Calculated properties

## antiperovskite Mn3SnN [Pm-3m, no. 221], double counting: fixed, kelvin: 600
PBEsol+DMFT at 600 K with a fixed double counting results
magnetic ions' share of the states at the poorer edge of the gap by DMFT, taken as 0 if there is no gap or a wide band sets it: 0.0 %

## TlCrGeS4 [P2/m, no. 10], double counting: following, kelvin: 600
PBEsol+DMFT at 600 K results
magnetic ions' share of the states at the poorer edge of the gap by DMFT, taken as 0 if there is no gap or a wide band sets it: 33 %

## MgZn2-type ScTc2, double counting: fixed, kelvin: 600
PBEsol+DMFT at 600 K with a fixed double counting results
magnetic ions' share of the states at the poorer edge of the gap by DMFT, taken as 0 if there is no gap or a wide band sets it: 0.0 %

## PbTiS2 [R-3m], double counting: fixed, kelvin: 600
PBEsol+DMFT at 600 K with a fixed double counting results
magnetic ions' share of the states at the poorer edge of the gap by DMFT, taken as 0 if there is no gap or a wide band sets it: 0.0 %

## chromium selenide bromide (CrSeBr) [Pmmn, no. 59], double counting: following, kelvin: 600
PBEsol+DMFT at 600 K results
magnetic ions' share of the states at the poorer edge of the gap by DMFT, taken as 0 if there is no gap or a wide band sets it: 55 %

## half-Heusler TiFeSb, double counting: fixed, kelvin: 600
PBEsol+DMFT at 600 K with a fixed double counting results
magnetic ions' share of the states at the poorer edge of the gap by DMFT, taken as 0 if there is no gap or a wide band sets it: 0.0 %